* C₁₇H₁₇BrO₅ (P2₁, No. 4): r²SCAN + spin-orbit coupling valence-band spin splitting 2 meV, valence-band spin-splitting coefficient α 0.05 eV Å, spin splitting of the conduction band 0.00 meV
* AuCrI4 (C2/c): r²SCAN+U+rVV10 mean net atomic charge of Au from Bader analysis 0.01 e, mean net atomic charge of Cr from Bader analysis 1.23 e, mean net atomic charge of I from Bader analysis -0.31 e
* VNbGe₄ (C2/m, No. 12): r²SCAN unscreened Drude plasma frequency ħω_p 4.90 eV, lowest of the three principal unscreened plasma energies 3.98 eV, first (lowest) plasmon energy 19.25 eV, solar absorptance of an opaque sample 43 %, fraction of daylight transmitted by a 10-nm-thick film 16 %, hyperbolic bandwidth 0.00 eV
* Pt₂IrMo (Pmm2, No. 25): r²SCAN mean atomic volume 15.0 A^3/atom
* Cu2SiSe4 (I-42m): r²SCAN 11 component of the elastic stiffness tensor in Voigt notation 45.3 GPa, 12 component of the elastic stiffness tensor in Voigt notation 32.4 GPa, 13 component of the elastic stiffness tensor in Voigt notation 43.2 GPa, 33 component of the elastic stiffness tensor in Voigt notation 71.2 GPa, 44 component of the elastic stiffness tensor in Voigt notation 21.5 GPa, 66 component of the elastic stiffness tensor in Voigt notation 16.5 GPa
* Zn₄Ba₂GeSi₃ (P4̄m2, No. 115): r²SCAN ε″ (interband, 3 eV) 20, ε″ (interband, 5 eV) 7.7
* Y₂LaTe₃ (Immm, No. 71): r²SCAN+rVV10 ε″ (interband, 0.5 eV) 52, ε″ (interband, 0.75 eV) 12, ε″ (interband, 1 eV) 5.7, ε″ (interband, 1.25 eV) 3.6, ε″ (interband, 1.5 eV) 3.5, ε″ (interband, 2 eV) 3.2
* FeCs₅O₄ (P2₁/c, No. 14): r²SCAN+U+rVV10 shifted to the HSE06 gap optical absorption edge at 1 μm⁻¹ (direct transitions only) 3.15 eV, theoretical onset energy in excess of the band gap Eg 0.18 eV, optical absorption edge at 10 μm⁻¹ (direct transitions only) 4.21 eV, optical absorption coefficient for vertical transitions at a wavelength of 589 nm 0.00 per μm, ideal solar conversion efficiency of a 0.5 micron thick PV cell without phonon-assisted absorption 3.0 %
* Ra₃NCl₃ (C2/m, No. 12): r²SCAN+rVV10 distance to the convex hull 75 meV/atom, crystal binding energy relative to isolated atoms 4.00 eV/atom, density 5.45 g/cc, ΔHf (incl. SOC) -2.033 eV/atom
* ThAg₂Cs₂S₄ (C2/m, No. 12): r²SCAN+rVV10 mh* (∥ b) 0.48 m0, hole effective mass along [100] 2.9 m0
* Al₂Nb₅C₃ (R3̄m, No. 166): r²SCAN (remark: metallic, and in good metals electrons carry most of the heat) Wiedemann–Franz electronic thermal conductivity at 300 K 25 W/mK, bulk-to-shear modulus ratio 1.49, longitudinal sound velocity 7.57 km/s, transverse wave speed cT 4.51 km/s, mean sound velocity vm 4.99 km/s, Debye temperature 618 K, minimum lattice thermal conductivity 1.6 W/mK
* Cu₂Sr₂S₃ (C2/m, No. 12): r²SCAN 46 component of the elastic stiffness tensor in Voigt notation 2.8 GPa
* IrLaBaO₆ (P312, No. 149): r²SCAN DOS at EF with SOC 0.67 per eV per atom
* Al₂Fe₅Cr (I4/mmm, No. 139): r²SCAN (remark: elastically unstable) density 6.39 g/cc
* Ga₃MnLa (I4̄m2, No. 119): r²SCAN volume magnetization μ0M 0.46 T, spin polarization at EF -31 %
* RbAlThS4 (P21/m): r²SCAN+rVV10 magnitude of the Al quadrupole coupling constant 4.93 MHz, highest NQR transition frequency for Al 1.44 MHz, electric field gradient Vzz at Th 33.3 ×10²¹ V/m², (Vxx − Vyy)/Vzz at the Th site 0.68, magnitude of the Th quadrupole coupling constant 2503 MHz, highest NQR transition frequency for Th 698 MHz
* PtPd₃Zr₄ (Pm, No. 6): r²SCAN Zr 4d orbital occupancy per atom 2.9, barycentre of the filled part of the Zr 4d band referenced to the Fermi energy -2.44 eV, Pd 4d orbital occupancy per atom 9.1, barycentre of the filled part of the Pd 4d band referenced to the Fermi energy -4.01 eV, Pt 5d orbital occupancy per atom 8.8, barycentre of the filled part of the Pt 5d band referenced to the Fermi energy -4.28 eV
* K4BeF6 (Cc): r²SCAN mean K Bader volume 19.2 Å^3, mean Be Bader volume 1.3 Å^3, mean F Bader volume 16.9 Å^3
* NiGdGe (Pnma, No. 62): r²SCAN (remark: metallic, and in good metals electrons carry most of the heat) bulk-to-shear modulus ratio 1.81, longitudinal sound velocity 4.53 km/s, transverse wave speed cT 2.56 km/s, mean sound velocity vm 2.84 km/s, Debye temperature 323 K, minimum lattice thermal conductivity 0.78 W/mK
* La3Ga3Al2 (Cmcm): r²SCAN E_f -0.65 eV/atom
* langasite Ba₃Co₃TeO₁₄P₂: r²SCAN+U magnitude of the Co quadrupole coupling constant 58.8 MHz, highest NQR transition frequency for Co 12.5 MHz, electric field gradient Vzz at P -1.02 ×10²¹ V/m², (Vxx − Vyy)/Vzz at the P site 0.01, electric field gradient Vzz at Te -1.15 ×10²¹ V/m², (Vxx − Vyy)/Vzz at the Te site 0.00
* Ag2ZnFeF7 (Imma): r²SCAN+U magnetic ordering temperature in the mean-field approximation 143 K, Weiss constant θ -147 K, spin-wave bandwidth 15 meV, maximum magnon velocity v_max 8.2 km/s, minimum spin-wave velocity 1.5 km/s
* Cu₃BaAs₂ (C2/m, No. 12): r²SCAN ε″ (interband, 0.5 eV) 27, ε″ (interband, 0.75 eV) 15, ε″ (interband, 1 eV) 9.2, ε″ (interband, 1.25 eV) 5.3, ε″ (interband, 1.5 eV) 5.8, ε″ (interband, 2 eV) 9.2
* nickel selenide (P4₂/mnm, No. 136): r²SCAN E_f -0.29 eV/atom; vs experiment: NiSe (phase not stated): formation enthalpy -0.38811 eV/atom